{"compound": "orthorhombic Ag2 Eu1 Si2", "space_group": "Fmmm", "method": "TASK", "density of states within about 0.4 eV of the Fermi level [states/eV per atom]": 1.427, "spin polarisation near the Fermi level [%]": 83.63, "largest spin moment on one atom [μB]": 6.437}
{"compound": "rhombohedral Se8 Sn3 Te1", "space_group": "R-3m", "system": "freestanding sheet, number of layers: 1", "method": "TM", "computed smallest direct gap [eV]": 1.151}
{"compound": "Nb4Ag3AuIn4", "space_group": "Imm2", "method": "hybrid DFT (HSE06)", "formation energy [eV per atom]": 0.14}
{"compound": "Cd4HgS2Se3", "space_group": "P1", "system": "neutral Se-on-S antisite (next to 4 Cd), 30-atom cell, from the pure elements", "method": "PET-OMat-S (machine-learned potential)", "formation energy [eV]": 0.04}
{"compound": "tetragonal Ge2 Hf3", "space_group": "P4/mbm", "system": "Pt incorporated on the Ge sublattice, 1-in-12 replacement", "method": "vdW-DF-cx", "density of states within about 0.4 eV of the Fermi level [states/eV per atom]": 0.712}
{"compound": "cubic In1 Ni1 Ru1 Zr1", "space_group": "F-43m", "system": "(110) face, 9.0 Å slab", "method": "hybrid DFT (HSE06)", "density of states within about 0.2 eV of the Fermi level [states/eV per atom]": 0.395}
{"compound": "triclinic Hf1 Se3 Sn1", "space_group": "P-1", "system": "Ta incorporated on the Hf sublattice, 1-in-6 replacement", "method": "r²SCAN+rVV10", "substitution energy [eV]": 2.54}
{"compound": "rhombohedral Al1 In2 O6 Sc1", "space_group": "R3", "method": "DFT (r2SCAN)", "lattice constant a [Å]": 5.283, "lattice constant c [Å]": 14.09}
{"compound": "orthorhombic Sc1 Ti3", "space_group": "Cmcm", "system": "(001) face, 9.3 Å slab", "method": "TM", "remark": "doubtful: it includes the strain energy of another functional's geometry", "surface energy [J/m²]": 2.00}
{"compound": "KNa2YBrCl5", "space_group": "P1", "method": "SCAN", "remark": "doubtful", "mean electron effective mass [electron masses]": 4.37}
{"compound": "tetragonal Hf1 Rb4 Te4", "space_group": "I-42m", "method": "DFT (r2SCAN)", "remark": "doubtful", "hole mass (harmonic mean over directions) [m_e]": 3.299}
{"compound": "monoclinic Au1 In1 Pd4", "space_group": "C2/m", "system": "(010) face, 5.9 Å slab", "method": "hybrid DFT (HSE06)", "work function [eV]": 4.72}
{"compound": "triclinic Pb3 S4 Zn1", "space_group": "P-1", "method": "SOGGA", "computed band gap [eV]": 0.60}
{"compound": "MoP2", "space_group": "Cmc21", "method": "DFT-PBEsol", "density of states within about 0.4 eV of the Fermi level [states/eV per atom]": 0.177}
{"compound": "triclinic Al3 Cu2 Ir2 Ru3", "space_group": "P-1", "system": "neutral Al vacancy (8-fold site), 30-atom host supercell", "method": "r²SCAN+D3(BJ)", "density of states within about 0.4 eV of the Fermi level [states/eV per atom]": 0.945}
{"compound": "Sc2PdAg", "space_group": "Fm-3m", "system": "neutral Sc-on-Pd antisite, 32-atom cell", "method": "optB88-vdW", "density of states within about 0.4 eV of the Fermi level [states/eV per atom]": 0.959}